## La4NiZn3 in P4/mmm
r2SCAN results
average atomic basin volume of lanthanum from Bader analysis: 24.8 Å3
average atomic basin volume of nickel from Bader analysis: 23.9 Å3
average atomic basin volume of zinc from Bader analysis: 26.5 Å3

## Sr2Y2Bi2P in I4/mmm
r2SCAN+rVV10 results
average atomic basin volume of strontium from Bader analysis: 23.8 Å3
average atomic basin volume of yttrium from Bader analysis: 17.5 Å3
average atomic basin volume of bismuth from Bader analysis: 61.0 Å3
average atomic basin volume of phosphorus from Bader analysis: 30.3 Å3

## ScMg5Au6 in Immm
r2SCAN results
average atomic basin volume of scandium from Bader analysis: 10.4 Å3
average atomic basin volume of magnesium from Bader analysis: 5.8 Å3
average atomic basin volume of gold from Bader analysis: 29.2 Å3

## FePt5 in P-62m
r2SCAN results
average atomic basin volume of iron from Bader analysis: 9.8 Å3
average atomic basin volume of platinum from Bader analysis: 16.0 Å3

## Np2Mo3Si4 in P2_1/c
r2SCAN results
average atomic basin volume of neptunium from Bader analysis: 19.4 Å3
average atomic basin volume of molybdenum from Bader analysis: 16.3 Å3
average atomic basin volume of silicon from Bader analysis: 16.3 Å3

## CaMgRh in Pnma
r2SCAN results
average atomic basin volume of calcium from Bader analysis: 14.4 Å3
average atomic basin volume of magnesium from Bader analysis: 8.0 Å3
average atomic basin volume of rhodium from Bader analysis: 40.6 Å3

## Sc2IrPtGa4 in Amm2
r2SCAN results
average atomic basin volume of scandium from Bader analysis: 11.3 Å3
average atomic basin volume of iridium from Bader analysis: 24.3 Å3
average atomic basin volume of platinum from Bader analysis: 24.1 Å3
average atomic basin volume of gallium from Bader analysis: 15.8 Å3

## C10H6B2N4F4 in C2/m
r2SCAN+rVV10 results
average atomic basin volume of carbon from Bader analysis: 12.0 Å3
average atomic basin volume of hydrogen from Bader analysis: 5.6 Å3
average atomic basin volume of boron from Bader analysis: 1.2 Å3
average atomic basin volume of nitrogen from Bader analysis: 10.7 Å3
average atomic basin volume of fluorine from Bader analysis: 16.1 Å3

## Zr2SeS2 in C2/m
r2SCAN results
average atomic basin volume of zirconium from Bader analysis: 13.5 Å3
average atomic basin volume of selenium from Bader analysis: 28.8 Å3
average atomic basin volume of sulfur from Bader analysis: 25.9 Å3

## Rh5Sn2Ge in Pbam
r2SCAN results
average atomic basin volume of rhodium from Bader analysis: 16.2 Å3
average atomic basin volume of tin from Bader analysis: 14.5 Å3
average atomic basin volume of germanium from Bader analysis: 12.4 Å3

## Au2ZnAl2 in Pmmn
r2SCAN results
average atomic basin volume of gold from Bader analysis: 28.6 Å3
average atomic basin volume of zinc from Bader analysis: 13.2 Å3
average atomic basin volume of aluminum from Bader analysis: 7.9 Å3

## Na2HgCdF8 in P-1
r2SCAN results
average atomic basin volume of sodium from Bader analysis: 8.0 Å3
average atomic basin volume of mercury from Bader analysis: 15.4 Å3
average atomic basin volume of cadmium from Bader analysis: 13.4 Å3
average atomic basin volume of fluorine from Bader analysis: 14.3 Å3

## gamma-lithium iodate
r2SCAN results
average atomic basin volume of lithium from Bader analysis: 3.0 Å3
average atomic basin volume of iodine from Bader analysis: 18.3 Å3
average atomic basin volume of oxygen from Bader analysis: 16.6 Å3

## SrCa3Au2 in Pmc21
r2SCAN results
average atomic basin volume of strontium from Bader analysis: 23.0 Å3
average atomic basin volume of calcium from Bader analysis: 17.3 Å3
average atomic basin volume of gold from Bader analysis: 52.8 Å3

## Swarts reagent in P4/nmm
r2SCAN+rVV10 results
average atomic basin volume of antimony from Bader analysis: 19.2 Å3
average atomic basin volume of fluorine from Bader analysis: 16.7 Å3

## SrNpN3 in C2/m
r2SCAN results
average atomic basin volume of strontium from Bader analysis: 17.0 Å3
average atomic basin volume of neptunium from Bader analysis: 14.2 Å3
average atomic basin volume of nitrogen from Bader analysis: 14.4 Å3